Simulation summary

When the reaction O-H* + InMe3 → O-InMe2* + CH4 (first ligand exchange) on monoclinic ZrO$_{2}$(001) hydroxylated to 7.5 bridging OH/nm² (simulation cell of area 1.07 nm²) is calculated with r²SCAN+rVV10, the TS bond length of the new H-C bond is 1.39 Å, the TS bond length of the new In-O bond is 3.14 Å, the TS bond length of the scissile O-H bond is 1.24 Å, the TS bond length of the scissile In-C bond is 2.44 Å and the imaginary wavenumber of the transition state (lower limit) is 1077 1/cm.

When the reaction CH$_{3}$CH(CH$_{3}$)OH* → CH$_{3}$CH(CH$_{2}$)OH* + H* on Ru(0001) precovered with 2.9 TMM per nm² (1.02 nm² cell, tmm: trimethylenemethane) is calculated with harmonic transition-state theory on r²SCAN+rVV10//rev-vdW-DF2 (remark: the same calculation in rev-vdW-DF2 missed its lab check on clean surfaces' barriers; may be too fast, as any rise to the separated fragments isn't counted), the decadic logarithm of the forward rate coefficient in s⁻¹ at 200 °C is 0.7, the decadic logarithm of the forward rate coefficient in s⁻¹ at 300 °C is 2.4, the decadic logarithm of the forward rate coefficient in s⁻¹ at 400 °C is 3.6 and the decadic logarithm of the reactive sticking coefficient at 300 °C in the absence of blocking by the layer is -10.0.

When a titanium substitutional on carbon in orthorhombic Si$_{2}$CN$_{4}$ in Aea2 is calculated with r²SCAN with HSE06 band edges (remark: this method missed its lab check on levels), the 0–0 transition energy for electron capture starting from charge state +1 is 4.12 eV, the d$_{FC}$ (electron capture, initial charge state +1) is 1.05 eV, the ⟨ħω⟩ (e⁻ capture, initial q = +1) is 67 meV, the classical energy barrier to non-radiative electron capture by the defect in charge state +1 is 2.25 eV and the emission FWHM at 300 K for electron capture in charge state +1 is 0.67 eV.

We ran r²SCAN molecular dynamics on one impact of a neutral 35 eV Ar atom on clean Mo(110) (normal impact on a slab at 0 K, aimed 0.1 Å off center in the widest gap between top atoms, with top Mo atoms 1.56 and 1.72 Å off the incident axis, signed depth from the topmost host atom, negative outward) (remark: one trajectory, not a mean) and found that its distance from the projectile to the nearest atom at 1 fs is 4.22 Å, its distance from the projectile to the nearest atom at 6 fs is 3.62 Å, its distance from the projectile to the nearest atom at 11 fs is 3.05 Å, its distance from the projectile to the nearest atom at 16.1 fs is 2.51 Å, its distance from the projectile to the nearest atom at 21.3 fs is 2.05 Å and its distance from the projectile to the nearest atom at 27.1 fs is 1.76 Å.

When migration of the sulfur interstitial in orthorhombic Mo$_{2}$C in Pbcn (ground state S on a C site with the C kicked out, highest saddle point for migration along [001], S coordinated by 5 Mo and 2 C, host Mo displaced from lattice sites) is calculated with DFT-r2SCAN, the partial charge on sulfur from Bader analysis is -0.85 e and the V$_{Bader}$(S) is 13.7 Å³.

We ran LAK with a full core hole on r²SCAN geometries on an O atom (neighbours Ga at 1.89 Å (which has 4 O), Zn at 2.00 Å (4 O), Zn at 2.03 Å (4 O), Zn at 2.11 Å (5 O)) in a-Ga-Zn-O (cation ratio Ga:Zn = 1:5) (non-defective cell, melt-quench realization 3, spectrum broadened by 1 eV, photon energies calibrated using the experimental ZnO peak) (remark: such values missed their lab check; a learned potential made the glass) and found that its photon energy at which the O K-edge absorption cross section first reaches 0.25 Mb is 532.44 eV, its center of gravity of the O K-edge absorption from 528 to 548 eV is 538.50 eV, its location of the 1st of 2 maxima in the O K-edge absorption cross-section is 534.4 eV and its O K-edge NEXAFS peak energy (2nd peak out of 2) is 540.4 eV.

We ran ωB97X-D3(BJ) on the gas-phase protolysis HfCl4 + CH3SH → Hf(CH3S)Cl3 + HCl and found that its entropy of reaction at 298 K and 1 bar is -5.5 J/(mol K) and its ZPE correction to ΔH$_{rxn}$ is -4.0 kJ mol⁻¹.

We ran r²SCAN+rVV10//rev-vdW-DF2 on N(CH$_{3}$)$_{2}$ on Al/Rh-terminated RhAl(110) with 11.9 preadsorbed Al atoms/nm² (A = 1.01 nm²) (remark: the same calculation in rev-vdW-DF2 missed its lab check on clean surfaces) and found that its formation energy referenced to gas-phase CH$_{4}$, NH$_{3}$ and H$_{2}$ is 0.44 eV and its adsorption energy relative to that on the clean surface (positive = destabilized) is -1.05 eV.

When polar orthorhombic (Pca21) HfO2 with In on 6.25% of the cation sites and compensating vacancies on 1.56% of the O sites ((001) film at +2% biaxial strain, one quasi-random Hf30In2O63 cell, lowest unconstrained path found for polarization reversal in 32 formula units) is calculated with r²SCAN+rVV10 (remark: not checked against measurements; the path passes a structure below both polar states; its saddle is one of uniform reversal), the ferroelectric switching barrier is 22.7 meV per formula unit.

We ran r²SCAN+rVV10//rev-vdW-DF2 on the reaction Rh(cod)(Cp)* → Rh(cyclo[CH2CH2CHCHCH2CHCHCH])(Cp)* + H* on Rh(211) precovered with 7.9 NH per nm² (1.78 nm² cell, cod: 1,5-cyclooctadiene) (remark: the same calculation in rev-vdW-DF2 missed its lab check on clean surfaces' barriers; the slab's lower magnetic state isn't used) and found that its reaction barrier measured from the adsorbed reactant is 1.19 eV.

When interstitial germanium in cubic TiC in Fm$\bar{3}$m is calculated with PBEsol on r²SCAN geometries (remark: not checked against measurements; it pushes an atom of C off its site), the solution energy of Ge relative to bulk Ge is 5.80 eV.

When the aluminum–yttrium complex (Al$_{Ti}$–Y$_{Ti}$) in anatase TiO$_{2}$ (charge -1, spin 1/2, about Cs symmetry, nucleus: Y with 6 O at 2.12 to 2.34 Å, part of the defect, 2.34 Å from the atom with the most spin) is calculated with r²SCAN on HSE06 geometries (remark: this charge is never the stable one; the isotropic part lacks core polarization), the isotropic hyperfine constant a of yttrium-89 is 5.40 MHz and the Y-89 axial HFCC b (A∥ = a$_{iso}$ + 2b) is -0.51 MHz.

We ran DFT (LDA) on hafnium-doped, cation-deficient AlN, hexagonal BN-like polymorph with planarity enforced, 6.25% dopant and 2.08% compensating vacancies on cation sites (in-plane lattice fixed to that of wurtzite (0001) at -1% biaxial strain, one Al$_{44}$Hf$_{3}$N$_{48}$ special quasirandom structure) (remark: not checked against measurements) and found that its lattice parameter a is 3.091 Å and its c-axis length is 4.489 Å.

We ran r²SCAN on r²SCAN+rVV10 geometries on an unsupported 6-cation-layer ZrO$_{2}$ (101) slab cleaved from the tetragonal P42/nmc phase (indexed on a 3.6 × 3.6 × 5.2 Å cell, with 2 H2O taken up on each face, doped with 1 Al for Zr and 1 interstitial H per 45 Å² cell, dopants in the middle layers) (remark: not checked against measurements; the doped film is only metastable; sensitive to the arrangement of H) and found that its absolute difference in vacuum-level step between the doped and undoped films is 0.11 eV.

When the gas-phase protolysis WH2Cp2 + HN(CH3)2 → WH(N(CH3)2)Cp2 + H2 is calculated with ωB97X-D3(BJ), the R_W–H (reacting bond in reactant 1) is 1.70 Å, the Mayer bond order of the reacting W-H bond in the first reactant is 0.90, the atomic charge of W in the first reactant from Hirshfeld population analysis is 0.17 e, the length of the hydrogen–nitrogen bond that reacts in the second reactant is 1.01 Å and the MBO(H–N) for the reacting bond in the second reactant is 0.98.

When the reaction Al(CH3CH(CH2)CH3)* + H* → Al* + CH3CH(CH3)CH3* on Al-terminated D023-ZrAl3(110) is calculated with RPBE//rev-vdW-DF2 (remark: this method puts whole depositions too far uphill), the ΔE$_{r}$ (each adsorbed species calculated separately) is -0.29 eV.